DFT results

Calculations on the recoil ejection of Cl from the surface of GaN(0001) with an Cl to top-Ga ratio of 3:4 (Cl sitting 0.24 Å below the top atom, 2-fold coordinated to substrate Ga, kicked straight out along the normal, lateral cell area 1.05 nm², 0 K) with r2SCAN molecular dynamics (remark: not checked against measurements; the fragment may still share charge with the slab where its flight was stopped; from the kinematics of one elastic head-on hit from behind, so not a sputtering threshold) yield an E_min for He ions to deliver the threshold recoil of 12.8 eV, an E_min for Ne ions to deliver the threshold recoil of 5.04 eV, an E_min for Ar ions to deliver the threshold recoil of 4.68 eV, an E_min for Kr ions to deliver the threshold recoil of 5.58 eV, an E_min for Xe ions to deliver the threshold recoil of 6.96 eV and a min. e-beam energy for threshold recoil of 70.5 keV.

Calculations on the recoil ejection of Zn from the surface of rearranged form of fluorinated wurtzite ZnO(10-10), with F (0 K, 1.34 nm² cell, Zn kicked outward along the normal, 4 Zn-F and 1 Zn-O bonds to the surface, 1.34 Å below the topmost atom) with r2SCAN molecular dynamics (remark: not checked against measurements; may be off, as the trajectory didn't conserve energy well; it passes close to another atom; from the kinematics of one elastic head-on hit from behind, so not a sputtering threshold) yield an E_min for He ions to deliver the threshold recoil of 22.0 eV, an E_min for Ne ions to deliver the threshold recoil of 6.64 eV, an E_min for Ar ions to deliver the threshold recoil of 5.08 eV, an E_min for Kr ions to deliver the threshold recoil of 4.86 eV, an E_min for Xe ions to deliver the threshold recoil of 5.39 eV and a min. e-beam energy for threshold recoil of 127 keV.

With r2SCAN molecular dynamics, we obtain for the recoil ejection of F from the surface of fluorinated (-111) facet of m-ZrO2 carrying 18.0 F per nm² (F sitting 0.86 Å below the top atom, 2-fold coordinated to substrate Zr, kicked straight out along the normal, lateral cell area 1.33 nm², 0 K) (remark: not checked against measurements; from the kinematics of one elastic head-on hit from behind, so not a sputtering threshold) an E_min for He ions to deliver the threshold recoil of 13.4 eV, an E_min for Ne ions to deliver the threshold recoil of 7.73 eV, an E_min for Ar ions to deliver the threshold recoil of 8.84 eV, an E_min for Kr ions to deliver the threshold recoil of 12.8 eV, an E_min for Xe ions to deliver the threshold recoil of 17.5 eV and a min. e-beam energy for threshold recoil of 63.0 keV.

Calculations on the recoil ejection of O from the surface of (111)-oriented copper with 6.1 × 10¹⁴ oxygen atoms/cm² added to its bare surface (outermost O atom with 3 O-Cu bonds to the surface, recoil along the outward surface normal, 0.66 nm² cell, 0 K) with r2SCAN molecular dynamics (remark: this method missed its lab check on differences between elements' cohesive energies; from the kinematics of one elastic head-on hit from behind, so not a sputtering threshold) yield an E_min for He ions to deliver the threshold recoil of 7.29 eV, an E_min for Ne ions to deliver the threshold recoil of 4.73 eV, an E_min for Ar ions to deliver the threshold recoil of 5.71 eV, an E_min for Kr ions to deliver the threshold recoil of 8.66 eV, an E_min for Xe ions to deliver the threshold recoil of 12.0 eV and a min. e-beam energy for threshold recoil of 33.0 keV.

Calculations on the recoil ejection of Cl from the surface of initially bare Mo(100), then modified (added Cl: 5.1 per nm²) (kick along the outward normal to the Cl atom, which has 2 Cl-Mo bonds to the surface and is outermost, 0.79 nm² cell at 0 K) with r2SCAN molecular dynamics (remark: this method missed its lab check on differences between elements' cohesive energies; the fragment may still share charge with the slab where its flight was stopped; from the kinematics of one elastic head-on hit from behind, so not a sputtering threshold) yield an E_min for He ions to deliver the threshold recoil of 13.1 eV, an E_min for Ne ions to deliver the threshold recoil of 5.15 eV, an E_min for Ar ions to deliver the threshold recoil of 4.78 eV, an E_min for Kr ions to deliver the threshold recoil of 5.70 eV, an E_min for Xe ions to deliver the threshold recoil of 7.12 eV and a min. e-beam energy for threshold recoil of 71.9 keV.

With r2SCAN molecular dynamics, we obtain for the recoil ejection of O from the surface of initially bare MgO(100) surface with O replaced by 2 F (11.4 per nm²) (O sitting 2.09 Å below the top atom, 4-fold coordinated to substrate Mg, kicked straight out along the normal, lateral cell area 1.41 nm², 0 K) (remark: not checked against measurements; it probably has to squeeze past another atom; from the kinematics of one elastic head-on hit from behind, so not a sputtering threshold) an E_min for He ions to deliver the threshold recoil of 21.3 eV, an E_min for Ne ions to deliver the threshold recoil of 13.8 eV, an E_min for Ar ions to deliver the threshold recoil of 16.7 eV, an E_min for Kr ions to deliver the threshold recoil of 25.3 eV, an E_min for Xe ions to deliver the threshold recoil of 35.2 eV and a min. e-beam energy for threshold recoil of 91.1 keV.

Calculations on the recoil ejection of O from the surface of Pt(111), with a quarter layer of O in fcc hollows (2×2) (kick along the outward normal to the O atom, which has 3 O-Pt bonds to the surface and is outermost, 1.07 nm² cell at 0 K) with r2SCAN molecular dynamics (remark: this method missed its lab check on differences between elements' cohesive energies; from the kinematics of one elastic head-on hit from behind, so not a sputtering threshold) yield an E_min for He ions to deliver the threshold recoil of 6.74 eV, an E_min for Ne ions to deliver the threshold recoil of 4.37 eV, an E_min for Ar ions to deliver the threshold recoil of 5.28 eV, an E_min for Kr ions to deliver the threshold recoil of 8.01 eV, an E_min for Xe ions to deliver the threshold recoil of 11.1 eV and a min. e-beam energy for threshold recoil of 30.5 keV.